First-principles data

A neutral In vacancy (site 1 of 3) in InAlSb2 [P3m1] (36-atom cell, from the pure elements) was studied in r2SCAN (remark: doubtful: it includes the strain energy of another functional's geometry), where its formation energy equals 2.4 eV.